Relaxed structures from a DFT study of these cases:
- an O vacancy with added H and F near the interface of orthorhombic Hf0.5Zr0.5O2(100) on amorphous SiO2
- an O vacancy near the interface of orthorhombic Hf0.5Zr0.5O2(100) on amorphous SiO2

They can include metastable forms and reference structures, such as a clean host or a free molecule. Learned potentials proposed many of the starting structures, and made any amorphous part.

A periodic cell (FHHf25O173Si37Zr25, charge +2), relaxed in r2SCAN:
262
Lattice="11.3069 0 0 0.0483 11.343 0 0 0 25.8547" pbc="T T T"
O 11.163 10.281 0.008
O 6.719 1.075 0.128
O 2.849 6.013 0.113
O 4.925 7.667 0.199
O 7.248 8.841 0.241
O 9.293 1.886 0.272
O 0.323 6.774 0.276
O 2.425 10.921 0.338
O 4.858 4.11 0.382
Zr 2.416 1.838 0.915
Zr 9.104 4.116 0.908
Hf 1.077 4.969 0.89
Hf 3.538 9.298 1.003
Zr 11.282 8.604 1.14
Zr 4.626 5.849 1.236
Zr 6.821 10.701 1.23
Hf 5.907 2.775 1.324
Hf 10.458 0.608 1.401
Hf 8.22 7.395 1.364
O 8.787 10.734 1.721
O 4.248 1.59 1.753
O 10.909 3.695 1.804
O 6.576 6.194 1.83
O 1.849 8.446 1.852
O 0.927 1.091 2.435
O 7.683 3.323 2.404
O 2.026 3.411 2.425
O 5.32 10.09 2.378
O 9.907 7.926 2.524
O 3.213 5.588 2.629
O 8.886 5.61 2.564
O 4.154 7.925 2.629
O 6.486 1.025 2.719
O 11.035 10.231 2.658
O 0.699 6.13 2.915
O 5.287 4.01 2.997
O 7.482 8.658 2.957
O 3.006 10.731 3.004
O 9.783 1.62 3.09
Zr 4.595 0.51 3.576
Zr 0.261 2.856 3.576
Zr 7.046 5.116 3.609
Zr 2.413 7.329 3.569
Zr 9.257 9.7 3.673
Hf 5.641 8.591 3.919
Hf 1.252 10.887 3.94
Hf 7.949 1.818 3.98
Hf 3.427 4.08 3.979
Hf 10.3 6.305 3.973
O 3.491 1.986 4.443
O 10.331 4.246 4.5
O 5.815 6.53 4.455
O 1.247 8.798 4.482
O 8.09 11.105 4.507
O 0.508 1.284 5.008
O 7.3 3.559 5.044
O 9.572 8.094 5.031
O 5.064 10.339 5.003
O 2.753 5.815 5.094
O 1.673 3.561 5.219
O 8.459 5.837 5.207
O 3.939 8.086 5.246
O 10.704 10.386 5.242
O 6.172 1.301 5.316
O 9.167 2.023 5.745
O 4.686 4.253 5.711
O 0.177 6.525 5.707
O 6.959 8.814 5.661
O 2.471 11.083 5.702
Zr 2.313 1.802 6.241
Zr 4.572 6.345 6.241
Zr 0.075 8.636 6.222
Zr 6.851 10.89 6.249
Zr 9.115 4.091 6.253
Hf 8.122 7.437 6.55
Hf 10.372 0.631 6.555
Hf 5.877 2.881 6.621
Hf 1.37 5.144 6.62
Hf 3.656 9.681 6.571
O 6.428 6.247 7.116
O 1.926 8.56 7.12
O 4.135 1.776 7.193
O 10.95 3.987 7.166
O 8.677 10.851 7.16
O 0.817 1.142 7.578
O 9.882 7.981 7.626
O 5.396 10.241 7.631
O 7.635 3.449 7.714
O 3.148 5.657 7.666
O 8.797 5.697 7.84
O 11.046 10.226 7.803
O 2.003 3.392 7.922
O 4.275 7.99 7.868
O 6.532 1.165 7.964
O 0.757 6.286 8.347
O 7.503 8.572 8.33
O 9.77 1.767 8.417
O 5.278 3.954 8.44
O 3.059 10.826 8.363
Zr 2.49 7.463 8.835
Zr 4.729 0.634 8.924
Zr 0.178 2.876 8.894
Zr 6.957 5.253 8.88
Zr 9.217 9.768 8.852
Hf 10.196 6.489 9.147
Hf 1.21 10.846 9.111
Hf 7.936 1.938 9.297
Hf 3.467 3.986 9.274
Hf 5.697 8.703 9.271
O 5.669 6.599 9.721
O 1.222 8.814 9.664
O 10.471 4.431 9.904
O 3.537 1.948 10.017
O 8.296 11.303 9.985
O 0.652 1.226 10.101
O 2.76 5.781 10.197
O 9.569 8.2 10.227
O 5.161 10.465 10.225
O 10.701 10.443 10.342
O 7.325 3.725 10.411
O 8.436 5.982 10.4
O 6.221 1.473 10.612
O 1.639 3.496 10.576
O 3.857 8.18 10.593
O 11.311 6.649 10.995
O 6.985 8.946 10.963
O 9.196 2.271 11.133
O 4.639 4.261 11.124
O 2.293 10.886 11.185
Zr 0.08 8.753 11.436
Zr 2.118 1.569 11.532
Zr 9.104 4.316 11.502
Hf 1.211 5.228 11.498
Zr 4.434 6.378 11.459
Hf 9.936 0.451 11.659
Zr 6.721 10.951 11.663
Hf 8.202 7.567 11.844
Hf 6.039 3.041 11.978
O 6.364 6.331 12.162
O 1.728 8.312 12.346
Hf 3.304 9.467 12.314
F 0.262 1.483 12.55
O 10.972 4.207 12.557
O 8.424 11.141 12.597
O 2.58 5.917 12.833
O 9.84 8.246 12.872
O 10.914 10.409 12.945
O 3.514 1.131 13.036
O 8.788 5.819 13.005
O 6.063 1.274 13.117
O 5.119 10.374 13.083
H 4.058 2.365 13.228
O 7.497 3.789 13.225
O 4.551 7.596 13.248
O 1.896 3.389 13.467
O 7.229 8.251 13.544
O 4.471 3.291 13.574
Si 6.082 7.163 13.601
Si 4.822 0.464 13.823
Si 0.381 3.908 13.977
Si 10.259 9.355 14.015
Si 7.846 5.127 14.167
O 2.702 9.884 14.192
Si 3.182 3.574 14.54
Si 2.224 6.1 14.459
O 0.729 5.389 14.571
O 6.493 5.947 14.631
O 10.959 2.772 14.785
O 0.236 8.786 14.795
O 9.111 9.636 15.109
O 3.243 5.043 15.159
O 2.37 7.476 15.216
Si 1.795 9.006 15.19
O 4.744 0.663 15.434
O 8.764 4.98 15.481
O 2.881 2.419 15.605
O 0.302 0.356 15.901
Si 11.021 1.841 16.12
Si 4.13 1.808 16.45
O 9.473 7.386 16.438
O 9.48 1.654 16.539
O 5.101 3.116 16.572
Si 9.14 8.977 16.615
O 1.703 9.638 16.69
Si 9.398 5.804 16.759
O 10.8 5.075 17.114
Si 0.453 10.587 17.116
O 0.547 2.708 17.203
O 10.371 9.752 17.349
O 7.515 3.089 17.393
O 7.719 9.157 17.41
Si 6.05 3.569 17.816
O 3.69 1.356 17.934
Si 8.73 2.168 17.872
Si 11.109 3.826 18.119
O 8.584 5.573 18.107
O 6.058 5.146 18.197
O 0.654 0.116 18.457
O 8.185 0.882 18.656
O 9.787 3.076 18.711
Si 7.042 8.918 18.898
Si 7.308 5.814 19.037
O 5.576 2.707 19.092
O 5.434 9.064 19.188
O 0.738 4.295 19.316
O 7.293 7.387 19.301
Si 4.264 1.819 19.408
O 1.292 6.887 19.646
O 0.639 9.396 19.902
O 7.776 9.946 19.902
Si 8.459 0.032 20
Si 0.306 10.96 19.952
O 4.72 0.505 20.191
O 10.064 11.163 20.242
Si 1.185 5.43 20.349
O 3.297 2.651 20.42
O 7.481 5.061 20.447
O 3.089 8.696 20.449
Si 1.54 8.236 20.516
Si 4.691 8.773 20.624
O 2.646 5.112 20.926
O 1.054 0.424 21.084
O 7.925 0.903 21.221
O 5.09 4.365 21.198
O 5.222 7.413 21.334
Si 3.579 3.918 21.433
O 0.174 5.522 21.617
Si 6.587 4.606 21.715
O 5.076 9.897 21.734
Si 4.7 0.123 21.77
O 0.964 7.983 22.018
O 7.204 3.242 22.29
O 3.272 0.382 22.416
Si 7.229 1.646 22.434
Si 1.699 0.641 22.534
O 5.751 1.02 22.609
Si 0.41 6.645 22.768
O 6.499 5.748 22.863
Si 5.475 7.005 22.882
O 3.386 3.691 23.033
O 1.408 2.127 23.115
O 4.085 6.69 23.634
O 10.365 6.764 23.641
O 1.187 10.923 23.639
O 6.188 8.206 23.732
O 8.119 1.377 23.768
O 1.59 6.258 23.793
Si 2.508 2.849 24.101
Si 2.804 6.956 24.615
O 3.308 1.737 24.947
O 2.637 8.483 25.132
Si 10.171 6.441 25.227
Si 5.876 8.682 25.22
Si 1.115 11.107 25.223
Si 7.926 1.902 25.254
O 1.858 3.582 25.456
O 10.67 4.79 25.484
O 7.428 3.406 25.612
O 5.202 10.111 25.597
O 0.578 1.233 25.76
O 8.627 5.896 25.794
O 9.667 7.988 25.824

A periodic cell (FHHf25O173Si37Zr25, charge +1, net moment 1 μB), relaxed in r2SCAN:
262
Lattice="11.3069 0 0 0.0483 11.343 0 0 0 25.8547" pbc="T T T"
O 11.163 10.287 0.012
O 6.716 1.082 0.125
O 2.852 6.017 0.128
O 4.926 7.671 0.212
O 7.25 8.851 0.241
O 9.293 1.888 0.259
O 0.324 6.782 0.282
O 2.424 10.928 0.342
O 4.867 4.127 0.371
Zr 2.413 1.849 0.924
Zr 9.1 4.124 0.91
Hf 1.078 4.975 0.898
Hf 3.541 9.311 1.021
Zr 11.283 8.613 1.15
Zr 6.823 10.711 1.236
Hf 5.905 2.788 1.32
Zr 4.63 5.852 1.255
Hf 10.456 0.621 1.407
Hf 8.222 7.408 1.371
O 4.248 1.607 1.75
O 8.788 10.748 1.717
O 10.905 3.703 1.801
O 6.58 6.211 1.831
O 1.849 8.455 1.852
O 0.927 1.107 2.437
O 7.68 3.336 2.396
O 2.022 3.431 2.413
O 5.316 10.102 2.376
O 9.906 7.939 2.528
O 3.207 5.606 2.641
O 8.884 5.624 2.566
O 4.149 7.941 2.642
O 6.485 1.038 2.711
O 11.035 10.245 2.66
O 0.695 6.143 2.917
O 5.283 4.04 2.98
O 7.481 8.678 2.952
O 3.005 10.746 2.999
O 9.782 1.635 3.085
Zr 4.596 0.528 3.583
Zr 0.258 2.875 3.585
Zr 7.049 5.134 3.617
Zr 2.409 7.346 3.586
Zr 9.262 9.712 3.685
Hf 5.643 8.608 3.929
Hf 1.253 10.905 3.948
Hf 7.947 1.833 3.981
Hf 3.423 4.101 3.988
Hf 10.298 6.319 3.986
O 3.486 2.009 4.427
O 10.325 4.26 4.496
O 5.819 6.548 4.454
O 1.243 8.818 4.48
O 8.089 11.121 4.496
O 0.506 1.305 5.01
O 7.296 3.576 5.035
O 9.568 8.113 5.034
O 5.063 10.356 5
O 2.75 5.838 5.107
O 1.67 3.585 5.209
O 8.46 5.852 5.218
O 10.707 10.407 5.245
O 6.17 1.319 5.293
O 3.947 8.102 5.255
O 9.162 2.038 5.738
O 4.686 4.276 5.696
O 0.176 6.546 5.703
O 6.961 8.831 5.658
O 2.473 11.104 5.693
Zr 2.314 1.827 6.246
Zr 0.069 8.66 6.239
Zr 6.856 10.912 6.247
Zr 9.11 4.107 6.274
Zr 4.576 6.368 6.255
Hf 10.37 0.654 6.573
Hf 5.88 2.901 6.614
Hf 1.364 5.17 6.632
Hf 8.113 7.454 6.572
Hf 3.651 9.702 6.582
O 6.422 6.269 7.12
O 1.925 8.57 7.104
O 8.681 10.859 7.148
O 4.148 1.774 7.156
O 10.945 4.02 7.164
O 0.825 1.165 7.581
O 9.88 7.996 7.627
O 5.403 10.259 7.625
O 7.631 3.467 7.704
O 3.154 5.678 7.682
O 11.046 10.252 7.81
O 6.557 1.178 7.923
O 2.004 3.419 7.896
O 8.783 5.716 7.861
O 4.266 8.02 7.886
O 0.754 6.314 8.343
O 7.496 8.592 8.336
O 3.058 10.834 8.35
O 9.773 1.796 8.405
O 5.272 3.972 8.403
Zr 4.773 0.632 8.891
Zr 0.193 2.896 8.908
Zr 6.939 5.266 8.917
Zr 2.481 7.511 8.86
Zr 9.216 9.787 8.864
Hf 1.218 10.896 9.132
Hf 10.19 6.511 9.166
Hf 7.928 1.963 9.312
Hf 3.463 4.087 9.254
Hf 5.693 8.709 9.309
O 1.203 8.841 9.647
O 5.668 6.634 9.732
O 3.496 1.944 9.9
O 10.512 4.464 9.929
O 8.289 11.317 9.978
O 0.655 1.28 10.116
O 2.728 5.857 10.203
O 9.553 8.222 10.226
O 5.147 10.488 10.227
O 10.694 10.469 10.347
O 7.328 3.737 10.395
O 8.442 5.991 10.417
O 1.684 3.525 10.544
O 6.2 1.484 10.564
O 3.876 8.238 10.653
O 4.63 4.352 11.029
O 11.307 6.69 10.999
O 6.977 8.954 10.99
O 9.212 2.274 11.103
O 2.209 10.902 11.126
H 4.107 2.196 11.268
Zr 0.085 8.78 11.441
Zr 9.074 4.308 11.515
Hf 1.171 5.226 11.471
Zr 4.395 6.421 11.515
Zr 2.128 1.59 11.61
Hf 9.918 0.459 11.666
Zr 6.691 10.976 11.67
Hf 8.182 7.564 11.87
Hf 5.924 3.051 12.044
O 6.36 6.304 12.174
O 1.74 8.389 12.339
Hf 3.262 9.629 12.369
F 0.256 1.467 12.558
O 10.985 4.157 12.55
O 8.403 11.169 12.603
O 2.51 5.929 12.824
O 9.836 8.249 12.871
O 8.806 5.802 13.019
O 10.898 10.417 12.965
O 3.344 0.766 13.072
O 5.981 1.238 13.065
O 5.175 10.312 13.119
O 7.555 3.742 13.212
O 1.957 3.319 13.364
O 4.55 7.479 13.362
O 4.63 3.398 13.543
Si 6.093 7.081 13.648
O 7.234 8.183 13.588
Si 4.765 0.432 13.812
Si 0.444 3.817 13.937
Si 10.257 9.345 14.022
Si 7.887 5.066 14.174
O 2.715 9.789 14.291
Si 3.309 3.509 14.396
Si 2.222 6.019 14.47
O 0.746 5.275 14.587
O 6.543 5.87 14.663
O 11.043 2.682 14.763
O 0.221 8.76 14.81
O 3.255 4.96 15.102
O 9.107 9.619 15.119
Si 1.778 8.914 15.248
O 2.304 7.374 15.281
O 4.781 0.638 15.431
O 2.941 2.393 15.504
O 8.819 4.921 15.486
O 0.327 0.3 15.931
Si 11.072 1.799 16.123
Si 4.148 1.801 16.406
O 9.472 7.354 16.438
O 9.521 1.648 16.53
O 5.136 3.091 16.572
Si 9.131 8.944 16.613
Si 9.424 5.768 16.757
O 1.667 9.545 16.753
O 10.832 5.064 17.142
Si 0.44 10.533 17.145
O 0.587 2.683 17.205
O 7.545 3.058 17.417
O 7.707 9.122 17.404
O 10.344 9.72 17.374
Si 6.071 3.532 17.819
O 3.674 1.374 17.899
Si 8.772 2.143 17.869
Si 11.147 3.799 18.12
O 8.601 5.546 18.106
O 6.077 5.108 18.213
O 0.622 0.087 18.477
O 8.244 0.843 18.646
O 9.826 3.047 18.716
Si 7.04 8.889 18.892
Si 7.328 5.787 19.036
O 5.589 2.666 19.093
O 5.433 9.031 19.186
O 0.766 4.264 19.331
O 7.3 7.361 19.301
Si 4.25 1.807 19.377
O 1.292 6.866 19.654
O 0.649 9.377 19.92
O 7.764 9.927 19.895
Si 8.465 0.003 20.003
Si 0.298 10.936 19.976
O 4.667 0.476 20.16
O 10.058 11.107 20.299
O 3.305 2.649 20.406
Si 1.198 5.409 20.358
O 7.504 5.053 20.458
Si 1.549 8.213 20.524
O 3.096 8.67 20.455
Si 4.698 8.755 20.626
O 2.664 5.109 20.934
O 1.047 0.42 21.092
O 7.916 0.898 21.204
O 5.106 4.354 21.193
O 5.231 7.403 21.347
Si 3.594 3.907 21.427
O 0.192 5.5 21.631
Si 4.685 0.116 21.744
Si 6.599 4.601 21.717
O 5.082 9.893 21.722
O 0.977 7.963 22.027
O 7.217 3.237 22.294
O 3.267 0.365 22.417
Si 7.223 1.639 22.421
Si 1.697 0.639 22.54
O 5.735 1.03 22.565
Si 0.422 6.628 22.78
O 6.504 5.739 22.87
Si 5.479 6.996 22.896
O 3.4 3.676 23.026
O 1.413 2.129 23.114
O 4.089 6.68 23.646
O 10.373 6.761 23.644
O 1.182 10.927 23.646
O 6.188 8.2 23.742
O 8.1 1.359 23.762
O 1.599 6.248 23.809
Si 2.514 2.85 24.103
Si 2.81 6.957 24.631
O 3.309 1.737 24.951
O 2.645 8.486 25.135
Si 7.922 1.904 25.247
Si 10.174 6.448 25.234
Si 5.873 8.685 25.23
Si 1.115 11.113 25.232
O 1.861 3.59 25.451
O 10.671 4.797 25.485
O 7.432 3.41 25.599
O 5.2 10.115 25.599
O 0.578 1.24 25.761
O 8.628 5.906 25.796
O 9.67 7.996 25.825

A periodic cell (FHHf25O173Si37Zr25, charge -1, net moment 1 μB), relaxed in r2SCAN:
262
Lattice="11.3069 0 0 0.0483 11.343 0 0 0 25.8547" pbc="T T T"
O 9.678 8.008 0.008
O 11.184 10.28 0.025
O 6.729 1.07 0.127
O 2.871 6.016 0.188
O 4.936 7.652 0.23
O 7.254 8.848 0.24
O 9.304 1.882 0.255
O 0.33 6.791 0.327
O 4.883 4.135 0.381
O 2.442 10.931 0.374
Zr 9.101 4.132 0.936
Hf 1.081 4.98 0.946
Zr 2.414 1.857 0.956
Hf 3.551 9.316 1.077
Zr 11.289 8.623 1.196
Hf 5.907 2.788 1.34
Zr 4.644 5.841 1.313
Zr 6.83 10.706 1.265
Hf 10.457 0.626 1.433
Hf 8.224 7.416 1.403
O 8.795 10.75 1.722
O 4.249 1.61 1.762
O 10.905 3.691 1.811
O 6.595 6.211 1.849
O 1.855 8.455 1.877
O 7.681 3.334 2.409
O 2.017 3.434 2.421
O 5.312 10.099 2.394
O 0.933 1.107 2.457
O 8.892 5.623 2.572
O 9.907 7.942 2.562
O 6.481 1.036 2.715
O 3.206 5.602 2.68
O 4.151 7.933 2.66
O 11.032 10.254 2.68
O 0.694 6.129 2.93
O 5.281 4.047 2.98
O 7.476 8.694 2.952
O 3.005 10.736 3.019
O 9.777 1.633 3.095
Zr 4.6 0.529 3.621
Zr 0.254 2.873 3.619
Zr 2.416 7.344 3.633
Zr 7.055 5.136 3.653
Zr 9.267 9.714 3.73
Hf 7.939 1.832 4.012
Hf 3.421 4.096 4.029
Hf 10.299 6.317 4.018
Hf 5.643 8.608 3.966
Hf 1.253 10.903 3.986
O 3.475 2.002 4.436
O 10.318 4.253 4.501
O 5.811 6.545 4.454
O 1.233 8.813 4.489
O 8.076 11.118 4.502
O 0.496 1.307 5.035
O 5.05 10.355 5.022
O 7.285 3.576 5.05
O 2.739 5.834 5.134
O 9.56 8.113 5.06
O 1.667 3.578 5.22
O 8.464 5.849 5.216
O 6.161 1.315 5.293
O 3.935 8.099 5.26
O 10.709 10.404 5.263
O 9.151 2.031 5.742
O 4.679 4.272 5.699
O 0.171 6.54 5.71
O 6.954 8.825 5.66
O 2.457 11.1 5.713
Zr 2.293 1.826 6.299
Zr 9.101 4.105 6.309
Zr 4.559 6.369 6.298
Zr 0.066 8.657 6.282
Zr 6.843 10.912 6.284
Hf 10.356 0.658 6.621
Hf 8.116 7.454 6.608
Hf 3.624 9.697 6.626
Hf 5.856 2.897 6.654
Hf 1.347 5.158 6.673
O 6.425 6.26 7.098
O 1.911 8.557 7.118
O 8.683 10.834 7.142
O 4.135 1.753 7.157
O 10.94 3.985 7.155
O 0.818 1.158 7.627
O 5.388 10.244 7.642
O 7.624 3.453 7.719
O 3.136 5.667 7.699
O 9.891 7.984 7.658
O 8.781 5.718 7.849
O 11.05 10.249 7.827
O 6.534 1.156 7.91
O 1.985 3.409 7.918
O 4.238 7.989 7.864
O 0.73 6.289 8.341
O 7.503 8.576 8.325
O 9.756 1.757 8.394
O 5.244 3.971 8.393
O 3.033 10.833 8.372
Zr 4.766 0.648 8.941
Zr 6.941 5.26 8.931
Zr 2.468 7.462 8.915
Zr 9.244 9.765 8.887
Zr 0.168 2.899 8.972
Hf 10.188 6.474 9.231
Hf 1.197 10.89 9.202
Hf 7.907 1.952 9.337
Hf 3.423 4.101 9.322
Hf 5.675 8.689 9.289
O 5.621 6.583 9.66
O 1.176 8.819 9.657
O 10.322 4.405 9.83
O 3.541 1.997 9.937
O 8.211 11.257 9.931
O 0.68 1.294 10.188
O 2.71 5.85 10.249
O 5.118 10.469 10.242
O 9.591 8.22 10.276
O 7.284 3.741 10.407
O 8.407 6.034 10.428
O 10.674 10.485 10.385
O 6.112 1.51 10.539
O 1.628 3.58 10.564
O 3.851 8.226 10.576
O 6.844 8.794 10.94
O 9.137 2.199 11.009
O 4.637 4.297 11.038
O 0.031 6.591 11.021
O 2.252 10.878 11.132
Zr 2.288 1.635 11.473
Zr 9.023 4.287 11.489
Zr 4.429 6.42 11.47
Zr 0.121 8.746 11.476
Zr 6.694 10.907 11.646
Hf 9.57 0.284 11.738
Hf 1.165 5.209 11.85
Hf 8.227 7.689 11.947
Hf 5.905 3.031 12.071
O 6.368 6.338 12.172
O 1.805 8.339 12.342
Hf 3.353 9.579 12.343
O 10.874 3.808 12.445
O 8.433 10.188 12.37
H 0.588 1.333 12.675
O 2.921 5.812 12.803
O 3.513 0.874 12.942
O 8.78 5.801 12.998
O 10.007 8.135 12.969
O 10.922 10.443 12.988
O 6.132 1.232 13.104
O 1.871 3.169 13.148
O 7.474 3.768 13.207
O 4.595 7.678 13.244
O 5.211 10.332 13.156
F 9.906 1.673 13.377
Si 0.137 2.594 13.361
O 4.489 3.342 13.516
Si 6.074 7.134 13.616
O 7.272 8.168 13.683
Si 4.851 0.47 13.791
O 0.716 5.8 13.762
Si 10.345 9.327 14.04
Si 7.824 5.108 14.138
Si 3.087 3.428 14.296
Si 2.196 6.07 14.305
O 2.767 9.845 14.254
O 6.454 5.887 14.633
O 0.157 2.673 14.944
O 0.321 8.825 14.874
O 2.825 4.804 15.104
O 2.462 7.376 15.2
Si 1.9 8.903 15.217
O 9.207 9.617 15.162
O 4.835 0.682 15.413
O 2.877 2.289 15.439
O 8.721 4.949 15.479
O 0.419 0.249 16.046
Si 11.208 1.762 16.236
Si 4.128 1.836 16.341
O 9.558 7.327 16.433
O 9.608 1.673 16.519
O 5.061 3.17 16.529
Si 9.242 8.914 16.634
Si 9.44 5.738 16.708
O 1.829 9.475 16.762
O 10.825 4.959 17.05
Si 0.588 10.427 17.186
O 7.514 3.05 17.282
O 0.61 2.584 17.439
O 7.814 9.103 17.436
O 10.475 9.638 17.43
Si 6.063 3.57 17.732
Si 8.744 2.161 17.791
O 3.696 1.401 17.855
O 6.127 5.142 18.149
O 8.66 5.572 18.105
Si 11.098 3.785 18.151
O 0.9 11.258 18.547
O 8.153 0.882 18.575
O 9.73 3.077 18.708
Si 7.097 8.898 18.9
O 5.597 2.728 19.035
Si 7.366 5.798 19.006
O 5.479 9.044 19.18
Si 4.272 1.846 19.321
O 7.328 7.367 19.328
O 0.636 4.343 19.38
O 1.282 6.91 19.715
Si 8.455 0.073 19.937
O 7.799 9.965 19.897
Si 0.315 10.934 20.013
O 4.71 0.527 20.124
O 10.072 11.262 20.128
O 0.514 9.356 20.174
O 3.317 2.667 20.366
O 7.499 5.047 20.426
Si 1.16 5.444 20.398
O 3.084 8.758 20.396
Si 1.563 8.238 20.606
Si 4.693 8.796 20.6
O 2.631 5.095 20.932
O 0.998 0.453 21.148
O 7.94 0.947 21.175
O 5.09 4.381 21.179
Si 3.584 3.906 21.416
O 5.167 7.439 21.352
Si 4.694 0.162 21.706
Si 6.588 4.625 21.69
O 0.187 5.532 21.693
O 5.081 9.937 21.689
O 1.152 7.92 22.144
O 7.206 3.268 22.284
O 3.272 0.418 22.367
Si 7.238 1.669 22.405
O 5.752 1.053 22.54
Si 1.703 0.664 22.568
O 6.501 5.781 22.825
Si 0.477 6.62 22.864
Si 5.452 7.019 22.896
O 3.405 3.66 23.015
O 1.409 2.149 23.145
O 4.083 6.66 23.663
O 10.415 6.806 23.692
O 6.152 8.223 23.745
O 1.234 10.934 23.675
O 8.101 1.389 23.752
O 1.618 6.175 23.901
Si 2.524 2.862 24.129
Si 2.829 6.942 24.688
O 3.315 1.739 24.961
O 2.656 8.476 25.159
Si 7.928 1.904 25.256
Si 10.186 6.463 25.278
Si 5.866 8.681 25.254
Si 1.137 11.113 25.264
O 1.878 3.6 25.475
O 10.679 4.811 25.511
O 7.44 3.409 25.609
O 5.194 10.109 25.626
O 0.59 1.24 25.779
O 8.635 5.917 25.808
